DFT results

Calculations on the Pb-Bi compound PbBi (space group P4/nmm) with optB86b-vdW yield a calculated energy gap of 0.00 eV.

Calculations on Hf2Ti2N3Cl2 (space group P-3m1) with LDA yield a calculated energy gap of 0.00 eV.

Calculations on chalcopyrite magnesium germanium phosphide with HSE06 yield a calculated energy gap of 2.11 eV. In experiments on MgGeP2 (sphalerite, F-43m), the band gap is 2.0 eV.

With r²SCAN, we obtain for TaNb2B3O12 (space group I4_1/amd) a calculated energy gap of 3.33 eV.

With HSE06, we obtain for Cd2OS (space group I-42d) a calculated energy gap of 1.32 eV.

With r2SCAN+rVV10, we obtain for sodium palladium hydride (Na2PdH4) (space group Cmce) a calculated energy gap of 0.36 eV.

Calculations on La3InSiTe7 (space group P6_3) with r²SCAN yield a calculated energy gap of 0.49 eV.

Calculations on GeOF2 (space group Pna2_1) with HSE06 yield a calculated energy gap of 6.62 eV.